{"compound": "half-Heusler GaPtTa", "method": "r²SCAN", "elastic stiffness C11 [GPa]": 264, "elastic stiffness C12 [GPa]": 159, "elastic stiffness C44 [GPa]": 103}
{"compound": "Cu2In2Te3S", "space_group": "C2", "method": "r2SCAN+rVV10 and r2SCAN", "elastic stiffness C46 [GPa]": 0.1}